Calculated properties

When WRh$_{2}$ (space group Cmcm) is calculated with SevenNet-0 (machine-learned potential), the incompressibility is 300 GPa. When Y$_{2}$ZrO$_{5}$ (space group Cmcm) is calculated with PBEsol, the incompressibility is 158 GPa. We ran MACE-MPA-0 (machine-learned potential) on NaBa$_{2}$SbO (space group P4/mmm) and found that its incompressibility is 41 GPa. When FeCd$_{3}$Se$_{4}$ (space group P$\bar{4}$2m) is calculated with r²SCAN, the incompressibility is 54 GPa. When Ag2CdVTe4 (space group I-42m) is calculated with PBEsol, the incompressibility is 49 GPa. We ran PBEsol on Fe6Co4MnNi (space group C2/m) and found that its incompressibility is 206 GPa. We ran rVV10 on WNbS$_{2}$TeSe (space group Pm) and found that its incompressibility is 46 GPa. We ran r²SCAN on Sc3RhIn2 (space group P4/mmm) and found that its incompressibility is 87 GPa. When HgGa4Sb4S (space group R3m) is calculated with r²SCAN, the incompressibility is 53 GPa. We ran LDA+SOC on IrRhCdAl (space group F$\bar{4}$3m) and found that its incompressibility is 218 GPa. We ran optB88-vdW on Ba2SrCaSb2 (space group P-4m2) and found that its incompressibility is 27 GPa. We ran PET-OMat-S+D3(BJ) (machine-learned potential) on ZnIn$_{2}$SiO$_{6}$ (space group R$\bar{3}$) and found that its incompressibility is 160 GPa.